{"compound": "HfSnS4", "space_group": "Cmmm, No. 65", "system": "-1.5% uniaxial strain along [100]", "method": "rev-vdW-DF2", "density of states within about 0.2 eV of the Fermi level [states/eV per atom]": 0.078}
{"compound": "In2NP", "space_group": "R3m, No. 160", "method": "optB88-vdW", "density of states within about 0.2 eV of the Fermi level [states/eV per atom]": 0.134}